Calculated properties

When vacancy-mediated boron self-diffusion in cubic BAs (ion charge: 3, path: the easiest) is calculated with r2SCAN on a learned potential's paths, the Em is 3.46 eV.